Computed values

r2SCAN+U predicts that Tl3NpI2Br6 (C2/m) has an electron occupation of the 5p subshell per iodine atom of 5.2, an iodine 5p band centre (filled states only, valence band top at zero) of -1.45 eV, an electron occupation of the 4p subshell per bromine atom of 5.3 and a bromine 4p band centre (filled states only, valence band top at zero) of -2.31 eV.